Computed values

When tetragonal Si₃GeSn₂ [I4̄m2, tetragonal] is calculated with TASK, the mean electron effective mass is 0.15 electron masses.
We ran DFT (r2SCAN) on tetragonal LaBiAl₂O₆ [I4mm, tetragonal] and found that its mean electron effective mass is 0.35 electron masses.
When tetragonal SrAuSF [P4/nmm, tetragonal] is calculated with DFT (r2SCAN), the mean electron effective mass is 0.35 electron masses.
We ran hybrid DFT (HSE06) on rhombohedral CdHg₂Zn₂O₅ [R3m, rhombohedral] and found that its mean electron effective mass is 0.11 electron masses.
When tetragonal Rb₂ZrCl₄Br₂ [I4/mmm, tetragonal] is calculated with hybrid DFT (HSE06) (remark: doubtful), the mean electron effective mass is 1.65 electron masses.
When cubic LiTiPdIn [F4̄3m, cubic] is calculated with BEEF-vdW, the mean electron effective mass is 1.44 electron masses.
We ran r2SCAN+D4 on As4O2Se3S [P1] and found that its mean electron effective mass is 0.20 electron masses.
When monoclinic NbOFBr₂ [C2, monoclinic] is calculated with r2SCAN+D3(BJ) (remark: doubtful), the mean electron effective mass is 5.84 electron masses.
We ran DFT (LDA) on trigonal KTlS [P3m1, trigonal] and found that its mean electron effective mass is 0.25 electron masses.
We ran DFT (PBEsol) on monoclinic Ba₄Au₂AsP [P2/m, monoclinic] (remark: doubtful) and found that its mean electron effective mass is 0.24 electron masses.
We ran DFT (r2SCAN) on monoclinic MgCdSnSeS₂ [Cm, monoclinic] (remark: doubtful) and found that its mean electron effective mass is 0.28 electron masses.
When CuHg2GaTeS3 [P1] is calculated with hybrid DFT (HSE06), the mean electron effective mass is 0.10 electron masses.
We ran DFT (r2SCAN) on rhombohedral Cd₄MgSTe₄ [R3m, rhombohedral] and found that its mean electron effective mass is 0.15 electron masses.
When rhombohedral Cd₃Mg₂SSe₄ [R3m, rhombohedral] is calculated with HISS, the mean electron effective mass is 0.18 electron masses.
When orthorhombic ZnTiO₃ [Cmc2₁, orthorhombic] is calculated with SOGGA (remark: doubtful), the mean electron effective mass is 2.02 electron masses.
When tetragonal YSc₂InN₄ [I4̄m2, tetragonal] is calculated with optB88-vdW, the mean electron effective mass is 0.31 electron masses.
When hexagonal CsLaS₂ [P6₃/mmc, hexagonal] is calculated with DFT (PBEsol), the mean electron effective mass is 0.60 electron masses.
We ran r2SCAN+D3(BJ) on orthorhombic MgSiAsP [I2₁2₁2₁, orthorhombic] and found that its mean electron effective mass is 0.34 electron masses.
When K2NaNbSe4 [I-42m] is calculated with hybrid DFT (HSE06), the mean electron effective mass is 0.84 electron masses.
We ran r2SCAN+rVV10 on In4Si3GeO14 [Pm] and found that its mean electron effective mass is 0.32 electron masses.
When orthorhombic In₂TaAsO₈ [Cmmm, orthorhombic] is calculated with hybrid DFT (HSE06) (remark: doubtful), the mean electron effective mass is 0.45 electron masses.
When orthorhombic CsBrF₂ [Pnnm, orthorhombic] is calculated with DFT (LDA) (remark: doubtful), the mean electron effective mass is 2.15 electron masses.
We ran DFT (LDA) on tetragonal CsMg₄P₃ [P4/mmm, tetragonal] (remark: doubtful) and found that its mean electron effective mass is 0.33 electron masses.
We ran DFT (r2SCAN) on tetragonal LaScO₂S [P4mm, tetragonal] and found that its mean electron effective mass is 0.93 electron masses.
We ran HSE06+D3(BJ) on In3Ga3S3Te2Se [P31m] and found that its mean electron effective mass is 0.16 electron masses.
We ran WC on monoclinic Rb₃TaTeSePo₂ [Cm, monoclinic] and found that its mean electron effective mass is 0.90 electron masses.
When orthorhombic B₂NP [Pmc2₁, orthorhombic] is calculated with GAM (remark: doubtful), the mean electron effective mass is 0.29 electron masses.
When In2GaAlP3Sb [Cm] is calculated with DFT (r2SCAN), the mean electron effective mass is 0.13 electron masses.
We ran DFT (r2SCAN) on monoclinic KRbCu₂ZrTe₄ [P2, monoclinic] and found that its mean electron effective mass is 0.62 electron masses.
When orthorhombic MgSc₂O₄ [Imma, orthorhombic] is calculated with BEEF-vdW, the mean electron effective mass is 1.15 electron masses.
When cubic Fr₂TlInBr₆ [Fm3̄m, cubic] is calculated with hybrid DFT (HSE06), the mean electron effective mass is 0.32 electron masses.
We ran DFT (r2SCAN) on KRbMgZn2Se4 [Cm] and found that its mean electron effective mass is 0.23 electron masses.